Simulation summary

Q: What does DFT-r2SCAN give for a (10-10)-oriented Ba2 In6 Sn1 surface (space group P-3m1, no. 164) (11.7 Å film)?
A: The surface energy γ is 0.45 J m-2.

Task: estimate the DFT-r2SCAN result for a (001)-oriented Hf2 N2 Ti1 surface (space group C2/m, no. 12) (11.3 Å film).
Answer: surface energy γ 2.46 J m-2

Task: estimate the DFT-r2SCAN result for a (010)-oriented H1 La2 Li1 O3 surface (space group Immm, no. 71) (3.7 Å film).
Answer: surface energy γ 0.90 J m-2

Q: What does MACE-MPA-0 (machine-learned potential) give for a (110)-oriented La1 Pd2 Sc1 surface (space group P4/mmm, no. 123) (4.8 Å film)?
A: The surface energy γ is 0.69 J m-2.

Q: What does DFT (LDA) give for a (100)-oriented Cu1 Ni1 Sc1 surface (space group Cmcm, no. 63) (5.9 Å film) (remark: doubtful: it includes the strain energy of another functional's geometry)?
A: The surface energy γ is 2.14 J m-2.

Task: estimate the HSE12s result for a (11-20)-oriented C1 Hf1 Sb1 Zr1 surface (space group P-3m1, no. 164) (8.5 Å film) (remark: doubtful: it includes the strain energy of another functional's geometry).
Answer: surface energy γ 1.80 J m-2

Task: estimate the DFT-HSE06 result for a (010)-oriented Fe1 Ga1 Pt3 surface (space group C2/c, no. 15) (7.2 Å film) (remark: doubtful: it includes the strain energy of another functional's geometry).
Answer: surface energy γ 1.90 J m-2

Q: What does DFT-r2SCAN give for the (001) surface of Sc4AsSe4 (space group I4/m) (8.1 Å film)?
A: The surface energy γ is 0.44 J m-2.

Q: What does DFT-PBEsol give for the (110) surface of BaSr2Zn (space group P4mm) (8.5 Å film)?
A: The surface energy γ is 0.46 J m-2.

Task: estimate the PET-OMAD-S (machine-learned potential) result for the (100) surface of Y3Cu2 (space group Cmmm) (4.4 Å film).
Answer: surface energy γ 1.08 J m-2

Q: What does HISS give for the (100) surface of In2GaTe2Se (space group I4mm) (8.4 Å film) (remark: doubtful: it includes the strain energy of another functional's geometry)?
A: The surface energy γ is 0.10 J m-2.

Q: What does r2SCAN+SOC give for a (001)-oriented Mo2 Nb1 surface (space group I4/mmm, no. 139) (9.5 Å film)?
A: The surface energy γ is 3.96 J m-2.

Task: estimate the PET-OMat-S+D3(BJ) (machine-learned potential) result for the (001) surface of ScCuSSe (space group C2/m) (11.7 Å film).
Answer: surface energy γ 0.52 J m-2

Task: estimate the CHGNet 0.3.0 (machine-learned potential) result for a (11-20)-oriented Hf1 N1 surface (space group P6_3/mmc, no. 194) (4.7 Å film).
Answer: surface energy γ 1.28 J m-2

Q: What does PET-MAD-S 1.6 (machine-learned potential) give for a (11-20)-oriented Br6 Cd1 Cs1 Sc1 surface (space group P312, no. 149) (7.0 Å film)?
A: The surface energy γ is 0.14 J m-2.

Q: What does mBEEF give for the (10-10) surface of Cd3SSeTe (space group P63mc) (3.8 Å film) (remark: doubtful: it includes the strain energy of another functional's geometry)?
A: The surface energy γ is 0.19 J m-2.

Q: What does r2SCAN+SOC give for a (11-20)-oriented Mo4 Nb1 Ta2 Ti1 surface (space group R-3m, no. 166) (4.5 Å film) (remark: doubtful: it includes the strain energy of another functional's geometry)?
A: The surface energy γ is 2.74 J m-2.

Q: What does WC give for a (100)-oriented Bi1 In1 Se3 surface (space group Pnma, no. 62) (9.8 Å film) (remark: doubtful: it includes the strain energy of another functional's geometry)?
A: The surface energy γ is 0.30 J m-2.

Task: estimate the DFT-PBEsol result for a (11-20)-oriented Cu2 P2 U1 surface (space group P-3m1, no. 164) (5.8 Å film) (remark: doubtful).
Answer: surface energy γ 1.46 J m-2

Task: estimate the DFT-r2SCAN result for a (11-20)-oriented Cl6 K1 Mg1 Sb1 surface (space group P312, no. 149) (6.7 Å film).
Answer: surface energy γ 0.14 J m-2

Task: estimate the DFT-HSE06 result for a (100)-oriented Ni1 Rh1 surface (space group I4_1/amd, no. 141) (7.2 Å film) (remark: doubtful: it includes the strain energy of another functional's geometry).
Answer: surface energy γ 2.51 J m-2

Task: estimate the AM05 result for the (010) surface of AuZn5 (space group P21/m) (12.0 Å film) (remark: doubtful: it includes the strain energy of another functional's geometry).
Answer: surface energy γ 1.53 J m-2

Task: estimate the DFT-r2SCAN result for a (11-20)-oriented Co1 La2 Ni1 O6 surface (space group R-3, no. 148) (8.1 Å film).
Answer: surface energy γ 1.24 J m-2

Q: What does WC give for a (001)-oriented Rb surface (space group I4/mmm, no. 139) (16.0 Å film)?
A: The surface energy γ is 0.22 J m-2.

Q: What does DFT-PBEsol give for a (100)-oriented As1 Ga2 In1 N2 surface (space group Imm2, no. 44) (3.4 Å film)?
A: The surface energy γ is 0.51 J m-2.

Task: estimate the MS-PBEl result for a (11-20)-oriented Ba1 Bi1 H1 Mg1 surface (space group P3m1, no. 156) (7.2 Å film) (remark: doubtful: it includes the strain energy of another functional's geometry).
Answer: surface energy γ 0.52 J m-2

Q: What does r2SCAN+SOC give for a (11-20)-oriented Lu1 P1 Pt1 surface (space group P-6m2, no. 187) (10.1 Å film)?
A: The surface energy γ is 1.57 J m-2.

Task: estimate the r2SCAN+D3(BJ) result for a (110)-oriented Ba1 In1 Mg1 Sr1 surface (space group F-43m, no. 216) (11.7 Å film).
Answer: surface energy γ 0.52 J m-2

Task: estimate the DFT-HSE06 result for a (010)-oriented Mo6 Ta1 Ti2 surface (space group C2/m, no. 12) (6.6 Å film) (remark: doubtful: it includes the strain energy of another functional's geometry).
Answer: surface energy γ 3.22 J m-2

Task: estimate the r2SCAN+rVV10 result for a (001)-oriented Co1 Cu3 Sn6 surface (space group P2_1/c, no. 14) (4.6 Å film) (remark: doubtful: it includes the strain energy of another functional's geometry).
Answer: surface energy γ 0.91 J m-2

Q: What does optPBE-vdW give for a (100)-oriented Ga1 Ni7 P2 surface (space group I4/mmm, no. 139) (3.6 Å film) (remark: doubtful: it includes the strain energy of another functional's geometry)?
A: The surface energy γ is 1.72 J m-2.

Task: estimate the PET-OMat-S (machine-learned potential) result for the (110) surface of PdAl2 (space group Fm-3m) (10.4 Å film).
Answer: surface energy γ 1.14 J m-2